Computed values

With DFT-HSE06, we obtain for Os on Ga's site in wurtzite GaN (space group P63mc) (charge 0, spin 1/2, about Cs symmetry, nucleus: N with 3 Ga at 1.92 to 1.96 Å and 1 Os at 2.05 Å, 2.05 Å from the atom with the most spin, mean of 2 alike) a principal component of A(¹⁴N) with the smallest absolute value of 5.79 MHz, an intermediate-magnitude principal value of the ¹⁴N hyperfine tensor of 8.30 MHz, a ¹⁴N hyperfine A-tensor eigenvalue with the largest absolute value of 16.3 MHz and a core contribution to A<sub>iso</sub>(¹⁴N) of -1.86 MHz.
With harmonic transition-state theory on rev-vdW-DF2, we obtain for the dissociation of adsorbed MoF<sub>6</sub> into adsorbed MoF<sub>5</sub> and F on O-precovered Mo(110) (10.7 O atoms per nm²) (A = 1.12 nm²) (remark: this method missed its lab check on clean surfaces' barriers; the layer has a lower arrangement that the search missed; the layer rearranges into a higher form than its reference, and a lower one may exist; any barrier to entering the layer is left out) a decadic logarithm of the reactive sticking coefficient at 300 °C in the absence of blocking by the layer of 0.0.
With r²SCAN+rVV10, we obtain for F-bearing a-SiO<sub>2</sub> + 4.1 HF(ads)/nm² in a rearranged geometry (cell area 1.45 nm²) (remark: a rebuilt layer, which a real surface needn't reach; from a provisional projection; one patch of a glass that a learned potential made) an avg. ICOHP(O–Si) before modification (intact back bonds, lifted surface O bound to 1 added H) of -9.21 eV and a ⟨ICOHP⟩ of intact O–Si back bonds after modification (lifted surface O carrying 1 added H) of -9.20 eV.
Calculations on the reaction N-H* + SnMe4 → N-SnMe3* + CH4 (first ligand exchange) on NH<sub>2</sub>/NH-terminated β-Si<sub>3</sub>N<sub>4</sub>(0001) (6.0 and 6.0 nm⁻², respectively) (simulation cell of area 1.50 nm²) with HSE06-D3(BJ)//r²SCAN+rVV10 with a CCSD(T) cluster correction (remark: not checked against measurements) yield an adsorption energy E<sub>ads</sub> of the reactant (negative = exothermic) of -0.55 eV, an overall reaction energy ΔE (isolated reactants → isolated products) of -0.80 eV, a ΔE<sub>rxn</sub> from separated reactants to products still adsorbed on the surface of -0.97 eV and a gaseous product desorption energy of 0.17 eV.
Calculations on gaseous Fe(C6H6)(C4H6) (name: (benzene)(butadiene)iron) with ωB97M-V//ωB97X-D3(BJ) (remark: not checked against measurements; the double hybrid and the other functionals disagree; the ion is at best metastable) yield an EA_ad of 0.00 eV.
Calculations on the splitting of adsorbed SiICH3 into adsorbed SiCH3 and one iodine adatom on the silicon-terminated (210) face of HfSi (axis lengths b < c < a) with RPBE//rev-vdW-DF2 yield an intrinsic activation energy of the surface step, from the adsorbed reactant of 0.20 eV.
Calculations on the intermediate in the aqueous cleavage of the Si-N bond of Si(NHSiH3)2(OH)-NHSiH3 (a cluster model of silicon nitride) by water (helped by acetic acid) (3 further explicit waters, etchant at 1 mol/L, associative path; at this point: adduct) with B3LYP-D4/C-PCM yield a Si–N_LG distance (LG: leaving group) of 2.063 Å.
With r²SCAN+rVV10, we obtain for antipolar orthorhombic (Pbca) HfO2 with Sr on 6.25% of the cation sites and compensating vacancies on 3.12% of the O sites (clamped to the polar phase's (111) plane at 0% biaxial strain, in its own lowest orientation, one quasi-random Hf30Sr2O62 cell) (remark: not checked against measurements) an energy relative to the polar o-phase (Pca2_1) film of -25.4 meV per formula unit.
Calculations on the (Ge<sub>Si</sub> + Ti<sub>Si</sub>) complex in 4H-SiC (space group P6<sub>3</sub>mc, hexagonal) (4H, q = 0, Si site with 4 C at 1.89–1.90 Å and Si site with 4 C at 1.88–1.89 Å) with DFT-r2SCAN yield a Bader effective charge of an individual C atom at a distance of 1.2 Å from the defect center of -2.23 e, a C Bader charge averaged over 2 atoms of the type with the lower signed value among 2 types 2.5 Å from the defect center of -2.55 e, a mean net Bader charge of 2 carbon atoms located 2.5 Å from the center of the defect (algebraically higher of 2 site types there) of -2.47 e, a Bader charge on a single C atom at 3.4 Å from the defect centre, the lower of 2 distinct values there of -2.55 e, a partial charge q from Bader analysis of one C atom 3.4 Å away from the defect center, the higher in signed value of 2 types there of -2.46 e and a Bader effective charge of an individual Si atom at a distance of 3.5 Å from the defect center of 2.77 e.
With DFT-HSE06, we obtain for Au on In's site in bixbyite In2O3 (space group Ia-3) (charge +1, spin 1/2, on the In site with 6 O at a mean 2.18 Å, about Ci symmetry, nucleus: O with 3 In at 2.13 to 2.20 Å and 1 Au at 2.27 Å, 2.27 Å from the atom with the most spin, mean of 2 alike) (remark: this charge is never the stable one) a l = 1 component of the spin population in the atom's PAW sphere of 0.210 electrons.
Calculations on the point defect Co<sub>i</sub> in rhombohedral LaAlO<sub>3</sub> with DFT-HSE06 (remark: a lower state may be missing; this method missed its lab check on levels) yield a ZPL of the conduction-band-to-defect transition (initial charge state +2) of 3.30 eV, a Franck-Condon shift d<sub>FC</sub> for capture of an electron by a center of charge +2 of 1.09 eV, an average phonon energy for electron capture in charge state +2 of 70 meV, a lower limit on the Huang–Rhys factor for electron capture by a center of charge +2 of 15.6, a classical electron capture barrier for charge state +2 of 1.12 eV and an E<sub>em</sub> (radiative e⁻ capture, initial charge +2) of 2.21 eV.
Calculations on an In atom (bonded to 5 O; to 4 O without the defect; 3.90 Å from the defect) at an O vacancy (charge 0; the missing O was bonded to 2 Ga and 1 Zn; nearest metals Ga at 0.9 Å, Ga at 2.0 Å, Zn at 2.2 Å, Zn at 2.9 Å and Ga at 3.2 Å) in amorphous phase of In-Ga-Zn-O with 2:3:1 cation stoichiometry with LAK on r²SCAN geometries (remark: such values missed their lab check, which had only other elements; a learned potential made the glass; includes a lasting rearrangement of the glass) yield a ¹¹⁵In quadrupolar coupling constant C_Q of -267 MHz.
Calculations on C-for-Si substitution at the B20 CoSi(001)‖TaN(0001) (WC type, Ta-terminated) coincidence interface (area per solute 1.54 nm², supercell with 8:21 surface cells, rotation angle 0°, in-plane strains in TaN of -0.5% and -1.5%) with DFT-PBEsol (remark: the same calculation in r2SCAN missed its lab check; an idealized interface, with no sites tried inside the TaN; the interface was relaxed in a higher electronic state; the conductor would break within itself first) yield a Δ(2γ_int) per solute atom in the Rice-Wang model, solute on the CoSi fracture surface (negative = embrittling) of 0.99 eV.
With r²SCAN + T-matrix and Boltzmann transport, we obtain for the point defect Na<sub>i</sub> in InP (charge state +1, free-carrier scattering neglected) (remark: this method missed its lab check on dopants that give free carriers; the defect's scattering is probably a little low) a lattice thermal conductivity at 300 K for a defect concentration of 1 × 10¹⁷ cm⁻³ of 64.1 W/(m·K), a lattice thermal conductivity κ<sub>L</sub> (300 K, 1e18 defects/cm³) of 63.3 W/(m·K), a lattice thermal conductivity κ<sub>l</sub> (300 K, 1e19 defects/cm³) of 56.8 W/(m·K), a phononic thermal conductivity at 300 K with 1 × 10²⁰ defects per cubic centimeter of 34.6 W/(m·K) and a k<sub>L</sub> (300 K, defect conc. 1e21 cm⁻³) of 15.8 W/(m·K).
Calculations on a Cl atom (in Cl4Ta; bonded to Ta; accepting an H bond from O) of the adsorbed product of the step O-H* + TaCl5 → O-TaCl4* + HCl on amorphous HfO<sub>2</sub> with 6.7 OH groups/nm² (adsorption density 0.84 nm⁻²) with r²SCAN ΔSCF on r²SCAN+rVV10 geometries (remark: not checked against measurements; one small patch, and a learned potential made the glass; the product may have lower forms) yield a Cl 2p3/2 core-level shift vs. the mean of the 5 Cl atoms bonded to Ta in gas-phase TaCl<sub>5</sub> of -3.25 eV, a ΔE<sub>IS</sub>(Cl 2p3/2) relative to Cl bonded to Ta in gaseous TaCl<sub>5</sub>, averaged over 5 such Cl atoms of -2.44 eV and a CLS_FS of Cl 2p3/2 with respect to Cl bonded to Ta in gaseous TaCl<sub>5</sub>, a mean over 5 such atoms of -0.81 eV.
Calculations on the reaction Ga(CH3)2* → GaCH3* + CH3* (decomposition of an adsorbed fragment; the group's CH3 moves to a surface Al atom that is three or more bonds from its site, and its Ga atom bonds to a surface N atom that is two bonds from its site) at two bonded surface atoms (Al-H and N-Ga(CH3)2) on otherwise clean AlN(10-10) surface (surface supercell of 1.23 nm²) with r²SCAN+rVV10 (remark: not checked against measurements) yield an energy of reaction of -0.03 eV and a ΔE to the best-site product found of -0.20 eV.
Calculations on the (F<sub>O</sub> + Ti<sub>Hf</sub>) complex in HfZrO<sub>4</sub> (space group Pc, monoclinic) (polar orthorhombic phase, Hf and Zr in alternate (001) planes, charge -1, spin 1, on the O site with 2 Hf and 1 Zr at a mean 2.11 Å, about C1 symmetry, nucleus: Ti with 6 O at 2.16 to 2.40 Å and 1 F at 2.19 Å, part of the defect and with the most spin) with r²SCAN on HSE06 geometries yield a Voronoi atomic spin population ρ of 1.556 electrons.
Calculations on the antipolar Pbca phase of Hf<sub>0.5</sub>Zr<sub>0.5</sub>O<sub>2</sub> with Er substituted on 6.25% of the cation sites and 1.56% of the O sites vacant for charge compensation (epitaxial constraint: polar phase (111), biaxial strain 0%, orientation of lowest energy for this phase, 1 SQS, Hf<sub>15</sub>Zr<sub>15</sub>Er<sub>2</sub>O<sub>63</sub>) with r²SCAN+rVV10 yield an effective coordination number of Er of 6.4, a d<sub>mean</sub>(Er), bond length of 2.247 Å, an effective coordination number of Hf of 6.8, a d<sub>mean</sub>(Hf), bond length of 2.134 Å, an effective coordination number of Zr of 6.7 and a d<sub>mean</sub>(Zr), bond length of 2.147 Å.
Calculations on the (Al<sub>Sn</sub> + F<sub>O</sub>) complex in rutile SnO<sub>2</sub> (charge +1, spin 1/2, about Cs symmetry, nucleus: O with 1 Al at 1.93 Å and 2 Sn at 2.09 to 2.11 Å, 2.66 Å from the atom with the most spin, mean of 2 alike) with PBEsol on HSE06 geometries yield a ¹⁷O A<sub>iso</sub> of -4.21 MHz, a ¹⁷O dipolar hyperfine coupling T (A∥ = a<sub>iso</sub> + 2T) of -13.2 MHz, a quadrupolar coupling constant χ of oxygen-17 of 4.78 MHz and a Voronoi atomic spin population ρ of 0.086 electrons.
Calculations on the (S<sub>Si</sub> + F<sub>i</sub>) complex in Si (charge 0, spin 1/2, about Cs symmetry, nucleus: Si with 4 Si at 2.36 to 2.37 Å, 8.06 Å from the atom with the most spin) with PBEsol on HSE06 geometries (remark: probably depends on the cell's size; sensitive to the k-mesh) yield a Voronoi atomic spin population ρ of 0.006 electrons.
With PBE0-D3(BJ)//ωB97X-D3(BJ), we obtain for the gas-phase addition Mo((CH3)3CN)2Cl2 + SiH4 → Mo((CH3)3CNH)((CH3)3CN)(SiH3)Cl2 (remark: not checked against measurements) a ΔH<sub>r</sub>(T = 298 K) of -18.3 kJ mol⁻¹.
With ωB97M-V/SMD//B3LYP-D4, we obtain for Al–N bond cleavage in Al(OH)<sub>2</sub>(H<sub>2</sub>O)-NHAl(OH)<sub>2</sub>(H<sub>2</sub>O) (a cluster model of AlN) by NH<sub>3</sub> in aqueous solution (3 additional explicit water molecules, 1 M etchant, pathway in which the metal first binds the incoming group) (remark: this method missed its lab check; the metal has fewer neighbors than in many solids, so may react far more easily than its film; the metal may hold too few waters; ωB97M-V's barriers on metals are below measured ones; forms with a further bridge, which can be much lower, were left out) a log₁₀(k<sub>TST</sub>/s⁻¹) per bond (25 °C, [etchant] = 1 M) of 2.3.
With HSE06 on r²SCAN geometries, we obtain for MgZnO2 (Pmc21) with Mo on 12.5% of the Zn sites (2.6×10²¹ cm⁻³) (ordered alloy, periodic array of neutral dopants, at the undoped r2SCAN lattice, site symmetry m, no spin-orbit coupling) (remark: not checked against measurements; the host is distorted throughout the cell; another form is close in energy, and other methods may prefer it; the conduction band edge is ill-defined) a ΔE on doping of the lowest split CBM level (minority spin) of -2.077 eV, a spectral wt. (lowest CB-edge sublevel, minority spin) of 30 %, a doping-induced shift of the second-lowest level of the split conduction band edge (minority spin) of 1.197 eV, a share of the conduction-band-edge spectral weight in its second-lowest split component (minority spin) of 44 %, a ΔE on doping of the third-lowest level into which the CB edge splits, minority spin of 1.967 eV and a minority-spin spectral weight of the third-lowest level of the split bottom of the conduction band of 10 %.
Calculations on CH<sub>3</sub>N(CH<sub>3</sub>)CH<sub>2</sub>CHN(CH<sub>3</sub>)CH<sub>3</sub>* → CH<sub>3</sub>N(CH<sub>3</sub>)CH<sub>2</sub>CH* + N(CH<sub>3</sub>)<sub>2</sub>* on Co/Si-terminated CoSi<sub>2</sub>(110) with optB88-vdW//rev-vdW-DF2 (remark: the same calculation in rev-vdW-DF2 missed its lab check) yield an intrinsic activation energy of the surface step, from the adsorbed reactant of 0.88 eV.
With r²SCAN+rVV10, we obtain for one H2O molecule in amorphous Y2Si2O7 (at one cell's lowest site, centred 2.19 Å from the nearest atom of the undisturbed glass, closest contact H to O 1.23 Å, at rest) (remark: a learned potential made the glass; for the intact gas, which may also react with the glass) a highest harmonic vibrational wavenumber of the guest in the rigid glass of 3720 cm-1, a 2nd highest harmonic vibrational wavenumber of the guest in the rigid glass of 1450 cm-1, a 3rd largest harmonic wavenumber of the guest species with the host immobilized of 1260 cm-1, a rigid-host harmonic frequency ω of guest mode 4 (in descending order of frequency) of 1190 cm-1, a rigid-host harmonic frequency ω of guest mode 5 (in descending order of frequency) of 940 cm-1 and a rigid-host harmonic frequency ω of guest mode 6 (in descending order of frequency) of 760 cm-1.
With HSE06 on r²SCAN+rVV10 geometries, we obtain for 2H-WSe2 (P63/mmc) with Ru on 4.17% of the W sites (6.7×10²⁰ cm⁻³) (bulk layered crystal, periodic array of neutral dopants, at the undoped r2SCAN+rVV10 lattice, site symmetry mm2, no spin-orbit coupling) (remark: not checked against measurements; another form is close in energy, and other methods may prefer it; other states lie between the host-like edges) a calculated dopant-induced band-gap change ΔE<sub>g</sub> between host-derived band edges of 0.060 eV and a calculated gap between occupied and unoccupied bands of the doped supercell at the sampled k-points of 0.835 eV.
With DD-PBE0 on r²SCAN geometries, we obtain for Co_i in amorphous Al<sub>2</sub>SiO<sub>5</sub> (total cell charge 0, mean over cells of the lowest-energy site) (remark: not checked against measurements; a learned potential made the glass) a solution energy relative to a free Co atom of -0.36 eV.
Calculations on the (Al<sub>Ga</sub> + Mg<sub>Ga</sub>) complex in monoclinic Ga<sub>2</sub>O<sub>3</sub> (charge 0, spin 1/2, on the Ga site with 6 O at a mean 2.00 Å and the Ga site with 6 O at a mean 2.00 Å, about C1 symmetry, nucleus: Mg with 6 O at 1.97 to 2.17 Å, part of the defect, 2.17 Å from the atom with the most spin) with r²SCAN on HSE06 geometries yield an e²qQ/h for ²⁵Mg of 7.19 MHz and a Voronoi atomic spin population ρ of -0.004 electrons.
With HSE06 on r²SCAN+rVV10 geometries, we obtain for 2H-MoS2 (P63/mmc) with As on 1.56% of the S sites (5.8×10²⁰ cm⁻³) (bulk layered crystal, periodic array of neutral dopants, at the undoped r2SCAN+rVV10 lattice, no spin-orbit coupling) (remark: this method missed its lab check) an optical effective mass of the undoped host at the same hole concentration in the rigid-band approximation of 0.790 m0 and an unscreened plasma energy of the undoped host in the rigid-band approximation at the same hole concentration of 1.00 eV.
Calculations on the HCOOH* → COOH* + H* step on ruthenium(0001) carrying 1.9 preadsorbed 1,3-cyclohexadiene (chd) molecules per nm² (1.59 nm² cell, chd: 1,3-cyclohexadiene) with rev-vdW-DF2 (remark: this method missed its lab check on clean surfaces' barriers) yield an intrinsic activation energy of the surface step, from the adsorbed reactant of 0.26 eV and an activation barrier for the back reaction starting from separately adsorbed products of 1.01 eV.
Calculations on the gas-phase ligand-exchange reaction Ta(CH<sub>3</sub>)Cl<sub>4</sub> + Al(CH<sub>3</sub>)<sub>3</sub> → Ta(CH<sub>3</sub>)<sub>2</sub>Cl<sub>3</sub> + Al(CH<sub>3</sub>)<sub>2</sub>Cl with collision-limit rate theory on r²SCAN-D4//ωB97X-D3(BJ) (remark: not checked against measurements; no saddle was found, and the real rate may be far lower) yield a decadic logarithm of an upper limit on the reaction rate constant in cm³ per molecule per second at 100 °C in the high-pressure limit of -9.5, a decadic logarithm of an upper limit on the reaction rate constant in cm³ per molecule per second at 200 °C in the high-pressure limit of -9.5, a decadic logarithm of an upper limit on the reaction rate constant in cm³ per molecule per second at 300 °C in the high-pressure limit of -9.5 and a decadic logarithm of an upper limit on the reaction rate constant in cm³ per molecule per second at 400 °C in the high-pressure limit of -9.4.
Calculations on an O atom (bonded to H and C, and to Ga of the surface) of intact adsorbed iPrOH on clean GaAs(110) (adsorption density 0.74 nm⁻²) with HSE06 ΔSCF on r²SCAN+rVV10 geometries (remark: its lab check passed, but had no case like this) yield an O 1s core ionization energy (relative to the vacuum level of the surface with no adsorbate, calibrated using one experimental peak) of 538.23 eV.